Relaxed structures from a DFT study of interstitial Li at the Ga core of the 90° Shockley partial in GaP (F-43m)

They can include metastable forms and reference structures, such as a clean host or a free molecule. Learned potentials proposed many of the starting structures, and made any amorphous part.

The defect in the dipole's cell (Ga288LiP288, charge +2, net moment 1 μB), relaxed in r2SCAN:
577
Lattice="18.8726 -18.9398 0.0166 21.1277 18.9398 -0.0294 0 0 15.4207" pbc="T T T"
P 19.639 -16.174 0.013
Ga 21.839 -15.37 0.02
P 15.071 -13.014 0.012
P 21.746 -13.011 0.011
Ga 17.302 -12.222 0.013
Ga 23.939 -12.183 0.006
P 10.557 -9.86 0.02
P 17.276 -9.856 0.009
Ga 19.507 -9.071 0.007
P 19.546 -6.707 0.005
P 26.159 -6.718 0.001
Ga 28.376 -5.962 0.02
Ga 8.269 -5.881 0.015
Ga 21.775 -5.916 0.002
P 21.899 -3.55 -0.002
P 28.439 -3.596 0.015
P 34.831 -3.648 -0.008
P 8.187 -3.51 0.012
P 15.231 -3.547 -0.001
Ga 3.654 -2.755 0.017
Ga 17.504 -2.762 -0.001
P 17.827 -0.41 -0.004
Ga 1.045 0.403 0.019
P 34.078 2.713 0.004
P 7.334 2.792 -0.006
P 20.336 2.761 -0.007
Ga 16.002 3.602 -0.008
Ga 22.581 3.565 -0.009
Ga 36.303 3.563 -0.01
P 16.063 5.943 0.002
P 22.684 5.924 -0.003
P 29.43 5.864 0.033
Ga 18.277 6.718 -0.005
Ga 24.926 6.705 0.002
Ga 31.676 6.684 0
P 11.67 9.054 -0.011
P 18.293 9.07 0.001
P 24.958 9.073 -0.001
Ga 13.879 9.815 0.025
Ga 20.505 9.865 -0.006
Ga 27.193 9.864 0.01
P 20.464 12.226 -0.01
P 27.169 12.238 -0.006
Ga 16.048 12.944 -0.007
Ga 22.678 13.018 -0.012
P 22.568 15.38 -0.021
Ga 18.121 16.149 -0.02
P 3.299 -0.4 0.077
Ga 7.635 0.429 0.081
Ga 29.416 3.474 0.088
P 13.851 12.159 0.068
Ga 30.659 -2.895 0.224
Ga 13.492 0.604 0.158
P 31.261 -0.602 0.75
Ga 11.04 0.617 1.451
P 33.327 -0.601 1.642
P 11.766 -3.449 1.803
P 10.54 2.871 1.841
P 16.321 -16.17 1.936
Ga 18.537 -15.368 1.942
P 18.426 -13.011 1.938
P 25.039 -12.975 1.918
Ga 13.912 -12.258 1.941
Ga 20.642 -12.221 1.937
P 13.91 -9.871 1.935
P 20.612 -9.862 1.932
P 27.219 -9.859 1.916
Ga 16.155 -9.074 1.938
Ga 22.825 -9.067 1.932
Ga 29.439 -9.137 1.928
P 29.431 -6.805 1.935
P 16.198 -6.7 1.94
P 22.858 -6.711 1.928
P 9.446 -6.638 1.938
Ga 18.446 -5.918 1.933
Ga 25.074 -5.938 1.926
Ga 11.706 -5.842 1.879
P 18.575 -3.552 1.936
P 25.168 -3.576 1.92
P 4.827 -3.528 1.949
Ga 33.749 -2.924 1.933
Ga 20.825 -2.75 1.922
Ga 27.382 -2.823 1.935
Ga 14.107 -2.731 1.901
P 27.708 -0.463 1.866
P 21.145 -0.397 1.901
Ga 16.81 0.411 1.928
Ga 23.413 0.407 1.853
Ga 37.75 0.412 1.895
P 4.071 2.767 1.926
P 17.031 2.764 1.922
P 23.698 2.759 1.908
Ga 32.836 3.433 1.932
Ga 25.98 3.523 1.917
Ga 6.233 3.623 1.903
Ga 19.259 3.56 1.92
Ga 12.718 3.685 1.922
P 32.792 5.837 1.919
P 19.358 5.918 1.924
P 26.054 5.896 1.923
P 12.761 6.004 1.925
Ga 8.364 6.746 1.876
Ga 14.982 6.72 1.934
Ga 21.581 6.717 1.924
P 14.985 9.059 1.948
P 21.613 9.08 1.923
P 28.333 9.063 1.938
Ga 17.189 9.845 1.931
Ga 23.84 9.872 1.924
P 17.148 12.197 1.93
P 23.812 12.24 1.919
Ga 19.346 13.001 1.919
Ga 26.04 13.043 1.924
P 19.232 15.36 1.906
Ga 21.424 16.168 1.904
P 21.105 18.529 1.908
Ga 9.437 -9.038 1.952
Ga 31.627 -6.057 2.039
Ga 7.057 -2.688 1.978
P 14.573 -0.395 1.973
Ga 4.449 0.415 1.982
Ga 28.31 6.671 1.964
P 6.751 -0.328 2.105
P 30.489 2.654 2.067
P 31.586 -3.719 2.173
Ga 29.859 0.364 2.377
P 11.332 -0.374 3.596
Ga 26.602 0.384 3.744
Ga 34.296 0.386 3.715
Ga 26.115 -9.11 3.848
P 12.815 -6.641 3.837
P 28.329 -3.769 3.85
P 21.896 -3.557 3.848
Ga 24.121 -2.767 3.843
Ga 10.734 -2.679 3.778
P 24.394 -0.41 3.816
P 36.593 -0.415 3.761
Ga 1.069 0.406 3.841
Ga 20.076 0.407 3.848
P 34.048 2.736 3.838
P 13.749 2.776 3.823
P 20.346 2.761 3.843
P 7.276 2.891 3.85
Ga 22.592 3.559 3.838
Ga 36.296 3.551 3.826
Ga 9.463 3.678 3.807
P 22.695 5.924 3.845
P 9.465 6.007 3.801
Ga 24.937 6.712 3.848
P 24.975 9.087 3.848
P 20.457 12.217 3.846
P 27.216 12.286 3.847
Ga 22.669 13.01 3.843
P 22.551 15.37 3.833
Ga 18.121 16.169 3.825
P 19.646 -16.174 3.867
Ga 21.847 -15.372 3.871
P 15.067 -13.026 3.863
P 21.743 -13.018 3.864
Ga 17.3 -12.23 3.863
Ga 23.943 -12.222 3.859
P 10.558 -9.87 3.873
P 17.278 -9.866 3.86
P 23.907 -9.873 3.857
Ga 19.507 -9.077 3.859
Ga 12.793 -9.038 3.856
P 26.117 -6.772 3.854
P 19.549 -6.714 3.856
Ga 28.337 -6.089 3.861
Ga 15.082 -5.883 3.863
Ga 21.774 -5.918 3.853
Ga 8.332 -5.788 3.873
P 34.839 -3.622 3.876
P 15.178 -3.507 3.869
P 8.349 -3.368 3.876
Ga 3.63 -2.765 3.864
Ga 17.473 -2.745 3.857
P 3.303 -0.404 3.863
P 17.805 -0.393 3.888
Ga 13.533 0.414 3.909
P 27.074 2.714 3.869
Ga 15.962 3.557 3.852
P 16.047 5.911 3.859
P 29.425 5.857 3.918
Ga 18.262 6.699 3.853
Ga 31.677 6.672 3.856
Ga 11.671 6.754 3.853
P 11.665 9.084 3.856
P 18.286 9.054 3.854
Ga 13.887 9.806 3.884
Ga 20.496 9.856 3.851
Ga 27.215 9.895 3.858
P 13.868 12.14 3.925
Ga 16.049 12.961 3.864
Ga 29.401 3.467 3.985
Ga 30.444 -2.923 4.102
Ga 7.703 0.587 4.113
P 29.877 -0.615 4.646
Ga 9.918 0.599 5.183
P 27.802 -0.606 5.511
P 33.42 -0.467 5.691
Ga 37.724 0.401 5.7
P 10.527 2.827 5.697
Ga 8.366 6.743 5.744
P 21.115 18.54 5.733
P 16.298 -16.178 5.786
Ga 18.521 -15.379 5.791
P 18.417 -13.019 5.793
P 25.037 -12.975 5.8
Ga 13.946 -12.22 5.791
Ga 20.635 -12.228 5.791
P 20.605 -9.869 5.789
P 27.22 -9.857 5.777
P 13.927 -9.846 5.779
Ga 16.168 -9.065 5.785
Ga 22.818 -9.077 5.783
Ga 29.434 -9.115 5.802
Ga 9.438 -9.042 5.8
P 29.43 -6.78 5.809
P 16.209 -6.697 5.777
P 22.846 -6.722 5.783
P 9.448 -6.643 5.796
Ga 25.062 -5.962 5.781
Ga 18.454 -5.916 5.78
Ga 11.706 -5.838 5.783
P 4.795 -3.56 5.785
P 18.583 -3.554 5.773
P 25.134 -3.609 5.78
P 11.764 -3.439 5.78
Ga 27.344 -2.915 5.76
Ga 20.831 -2.753 5.774
Ga 33.731 -2.832 5.789
Ga 7.01 -2.711 5.783
Ga 14.091 -2.69 5.821
P 21.147 -0.399 5.772
Ga 4.279 0.407 5.824
Ga 16.705 0.41 5.826
Ga 23.383 0.418 5.758
P 4.059 2.771 5.788
P 17.032 2.76 5.779
P 23.68 2.768 5.774
Ga 25.946 3.55 5.771
Ga 32.919 3.54 5.805
Ga 6.23 3.623 5.794
Ga 12.729 3.594 5.756
Ga 19.261 3.552 5.772
P 12.754 5.941 5.764
P 19.36 5.914 5.778
P 26.043 5.915 5.783
P 32.841 5.907 5.781
Ga 14.967 6.702 5.789
Ga 21.584 6.708 5.774
Ga 28.296 6.695 5.819
P 14.98 9.046 5.808
P 21.611 9.071 5.776
P 28.328 9.078 5.792
Ga 17.188 9.831 5.782
Ga 23.837 9.858 5.775
P 17.154 12.182 5.781
P 23.801 12.223 5.769
Ga 19.345 13.007 5.771
Ga 26.025 13.018 5.768
P 19.23 15.37 5.757
Ga 21.423 16.176 5.757
Ga 31.636 -6.044 5.864
P 31.604 -3.703 5.949
P 6.468 -0.394 5.862
P 14.412 -0.336 5.931
P 30.684 2.701 5.927
Ga 31.283 0.407 6.231
P 9.786 -0.381 7.423
Ga 10.409 -2.701 7.611
P 24.543 -0.406 7.626
Ga 26.851 0.388 7.58
Ga 34.534 0.372 7.573
Ga 9.491 3.641 7.632
P 19.633 -16.175 7.723
Ga 21.831 -15.369 7.721
P 15.071 -13.015 7.722
P 21.744 -13.01 7.72
Ga 17.303 -12.222 7.722
Ga 23.938 -12.185 7.714
P 10.559 -9.862 7.731
P 17.276 -9.856 7.718
P 23.92 -9.838 7.713
Ga 12.802 -9.062 7.71
Ga 19.507 -9.07 7.716
Ga 26.135 -9.068 7.703
P 12.846 -6.681 7.687
P 19.546 -6.705 7.713
P 26.159 -6.716 7.711
Ga 28.375 -5.961 7.73
Ga 8.261 -5.895 7.723
Ga 15.106 -5.91 7.708
Ga 21.774 -5.914 7.711
P 28.439 -3.595 7.725
P 34.832 -3.647 7.703
P 8.17 -3.526 7.722
P 15.237 -3.547 7.7
P 21.898 -3.548 7.706
Ga 3.64 -2.758 7.715
Ga 17.509 -2.758 7.706
Ga 24.129 -2.754 7.701
P 17.848 -0.408 7.701
P 36.741 -0.422 7.662
Ga 1.034 0.402 7.726
Ga 20.078 0.408 7.689
P 27.11 2.734 7.674
P 34.078 2.713 7.715
P 7.33 2.788 7.701
P 20.342 2.762 7.703
P 13.831 2.905 7.7
Ga 16.026 3.623 7.707
Ga 22.583 3.565 7.701
Ga 36.304 3.563 7.7
P 22.685 5.924 7.707
P 29.43 5.863 7.744
P 9.462 5.975 7.663
P 16.081 5.959 7.714
Ga 11.672 6.723 7.688
Ga 18.288 6.729 7.707
Ga 24.925 6.703 7.712
Ga 31.676 6.683 7.711
P 11.668 9.056 7.699
P 18.299 9.078 7.712
P 24.956 9.069 7.709
Ga 13.878 9.817 7.736
Ga 20.508 9.869 7.704
Ga 27.191 9.857 7.72
P 20.463 12.229 7.701
P 27.162 12.229 7.703
Ga 16.049 12.946 7.703
Ga 22.677 13.017 7.697
P 22.558 15.378 7.688
Ga 18.122 16.15 7.69
P 3.286 -0.403 7.777
Ga 7.549 0.416 7.752
Ga 29.415 3.473 7.798
P 13.851 12.161 7.778
Ga 30.659 -2.894 7.934
Ga 13.467 0.605 7.918
P 31.262 -0.601 8.46
Ga 11.255 0.643 8.945
P 33.328 -0.601 9.353
P 11.788 -3.444 9.496
P 10.562 2.841 9.537
P 16.321 -16.17 9.648
P 18.425 -13.011 9.649
P 25.037 -12.979 9.628
Ga 20.641 -12.22 9.647
P 13.911 -9.87 9.644
P 20.612 -9.861 9.642
P 27.217 -9.857 9.626
Ga 16.156 -9.075 9.648
Ga 22.825 -9.066 9.642
Ga 29.437 -9.136 9.638
P 29.431 -6.804 9.645
P 16.199 -6.7 9.648
P 22.857 -6.709 9.638
P 9.454 -6.637 9.643
Ga 18.447 -5.917 9.643
Ga 25.073 -5.936 9.636
Ga 11.716 -5.839 9.584
P 18.577 -3.551 9.644
P 25.167 -3.574 9.63
Ga 33.75 -2.923 9.643
Ga 27.381 -2.823 9.646
Ga 14.143 -2.709 9.606
Ga 20.826 -2.748 9.632
P 27.705 -0.462 9.575
P 21.152 -0.395 9.611
Ga 23.416 0.408 9.564
Ga 37.751 0.412 9.608
P 4.059 2.777 9.635
P 17.053 2.765 9.633
P 23.7 2.76 9.619
Ga 32.836 3.432 9.643
Ga 25.98 3.523 9.628
Ga 6.227 3.619 9.602
Ga 19.269 3.563 9.634
Ga 12.725 3.694 9.6
P 32.792 5.836 9.63
P 19.365 5.921 9.635
P 26.055 5.897 9.634
P 12.768 6.012 9.632
Ga 8.362 6.749 9.583
Ga 14.987 6.727 9.64
Ga 21.585 6.718 9.635
P 21.614 9.08 9.634
P 28.335 9.064 9.648
Ga 17.192 9.849 9.641
Ga 23.839 9.869 9.635
P 17.15 12.201 9.641
P 23.806 12.235 9.63
Ga 19.347 13.003 9.63
Ga 26.034 13.026 9.634
P 19.232 15.362 9.618
Ga 21.422 16.17 9.616
P 21.109 18.531 9.624
Ga 18.536 -15.368 9.653
Ga 13.912 -12.258 9.651
Ga 9.44 -9.039 9.662
Ga 31.627 -6.056 9.749
P 4.79 -3.545 9.66
Ga 6.999 -2.731 9.677
P 14.665 -0.391 9.669
Ga 4.383 0.429 9.694
Ga 16.862 0.404 9.652
Ga 28.311 6.671 9.675
P 14.987 9.065 9.659
P 6.687 -0.337 9.818
P 30.489 2.654 9.777
P 31.586 -3.718 9.883
Li 9.161 -0.795 10.014
Ga 29.858 0.365 10.087
P 11.354 -0.365 11.226
Ga 34.296 0.386 11.426
P 12.819 -6.642 11.544
Ga 10.821 -2.694 11.505
P 24.394 -0.408 11.529
P 36.593 -0.415 11.473
Ga 26.602 0.385 11.456
P 34.048 2.736 11.549
P 13.752 2.781 11.514
Ga 36.296 3.551 11.538
Ga 9.472 3.674 11.475
P 9.465 6.005 11.503
P 22.548 15.37 11.547
Ga 18.121 16.169 11.537
P 19.645 -16.173 11.58
Ga 21.844 -15.368 11.588
P 15.067 -13.025 11.574
P 21.742 -13.015 11.576
Ga 17.3 -12.23 11.574
Ga 23.943 -12.222 11.569
P 10.559 -9.869 11.583
P 17.278 -9.865 11.571
P 23.907 -9.873 11.567
Ga 19.507 -9.076 11.57
Ga 26.114 -9.109 11.558
Ga 12.795 -9.038 11.565
P 26.117 -6.771 11.564
P 19.549 -6.713 11.567
Ga 28.336 -6.089 11.572
Ga 15.087 -5.886 11.573
Ga 21.774 -5.917 11.564
Ga 8.343 -5.783 11.572
P 28.329 -3.769 11.56
P 21.895 -3.555 11.559
P 34.839 -3.621 11.588
P 15.189 -3.512 11.577
P 8.366 -3.341 11.572
Ga 3.624 -2.765 11.588
Ga 24.121 -2.766 11.555
Ga 17.484 -2.745 11.57
P 3.306 -0.404 11.599
P 17.844 -0.396 11.61
Ga 1.067 0.408 11.564
Ga 13.575 0.417 11.559
Ga 20.101 0.407 11.57
P 27.075 2.715 11.581
P 20.352 2.763 11.559
P 7.275 2.904 11.556
Ga 15.966 3.558 11.55
Ga 22.596 3.561 11.552
P 16.05 5.913 11.565
P 22.698 5.927 11.557
P 29.426 5.857 11.629
Ga 18.264 6.7 11.561
Ga 24.94 6.715 11.56
Ga 31.678 6.672 11.566
Ga 11.67 6.756 11.554
P 11.664 9.085 11.565
P 18.287 9.055 11.564
P 24.978 9.091 11.559
Ga 13.886 9.807 11.593
Ga 20.497 9.857 11.562
Ga 27.22 9.898 11.568
P 13.868 12.141 11.635
P 20.457 12.217 11.558
P 27.223 12.294 11.557
Ga 16.049 12.962 11.575
Ga 22.669 13.009 11.556
Ga 29.401 3.467 11.696
Ga 30.444 -2.923 11.812
Ga 7.668 0.616 11.859
P 29.877 -0.615 12.356
Ga 9.966 0.592 12.844
P 27.802 -0.607 13.222
P 33.419 -0.467 13.401
Ga 37.723 0.402 13.413
P 10.511 2.831 13.381
Ga 12.709 3.595 13.431
Ga 8.369 6.742 13.448
P 16.299 -16.177 13.498
Ga 18.523 -15.378 13.506
P 18.417 -13.018 13.505
P 25.039 -12.971 13.51
Ga 13.946 -12.219 13.502
Ga 20.635 -12.228 13.505
P 20.605 -9.868 13.5
P 27.221 -9.857 13.486
P 13.926 -9.845 13.49
Ga 16.168 -9.065 13.497
Ga 22.818 -9.077 13.493
Ga 29.435 -9.115 13.512
Ga 9.438 -9.038 13.509
P 29.43 -6.78 13.52
P 16.209 -6.698 13.49
P 22.846 -6.722 13.494
P 9.449 -6.635 13.505
Ga 25.062 -5.963 13.493
Ga 18.455 -5.918 13.494
Ga 11.712 -5.849 13.492
P 4.808 -3.552 13.498
P 18.584 -3.555 13.489
P 25.134 -3.61 13.491
P 11.78 -3.451 13.513
Ga 27.343 -2.915 13.471
Ga 20.832 -2.754 13.489
Ga 33.731 -2.832 13.499
Ga 7.026 -2.704 13.496
Ga 14.101 -2.707 13.528
P 21.155 -0.401 13.496
Ga 16.719 0.411 13.525
Ga 23.389 0.418 13.476
P 4.064 2.775 13.502
P 17.022 2.76 13.486
P 23.683 2.769 13.488
Ga 32.919 3.54 13.515
Ga 6.234 3.629 13.508
Ga 19.258 3.553 13.483
Ga 25.948 3.551 13.483
P 12.749 5.94 13.468
P 19.358 5.914 13.488
P 26.044 5.917 13.495
P 32.841 5.908 13.492
Ga 14.964 6.699 13.492
Ga 21.583 6.709 13.485
Ga 28.297 6.696 13.53
P 14.979 9.044 13.517
P 21.613 9.072 13.487
P 28.329 9.081 13.503
Ga 17.187 9.83 13.492
Ga 23.84 9.861 13.486
P 17.154 12.181 13.492
P 23.806 12.227 13.48
Ga 19.345 13.006 13.483
Ga 26.032 13.025 13.48
P 19.23 15.369 13.469
Ga 21.423 16.176 13.474
P 21.114 18.539 13.451
Ga 31.636 -6.044 13.575
P 6.505 -0.383 13.616
P 14.406 -0.347 13.607
Ga 4.3 0.416 13.557
P 30.684 2.701 13.637
P 31.604 -3.704 13.659
Ga 31.282 0.407 13.941
P 9.895 -0.366 15.093
Ga 10.422 -2.69 15.347
P 24.548 -0.408 15.341
Ga 26.854 0.388 15.292
Ga 34.532 0.372 15.282
Ga 9.487 3.647 15.326
P 23.92 -9.837 15.423
Ga 12.802 -9.063 15.423
Ga 26.136 -9.07 15.414
P 12.843 -6.682 15.403
Ga 15.103 -5.913 15.421
Ga 24.13 -2.755 15.413
P 36.737 -0.423 15.372
Ga 20.068 0.407 15.404
P 27.112 2.734 15.385
P 13.771 2.903 15.406
P 9.464 5.978 15.371
Ga 11.674 6.721 15.397
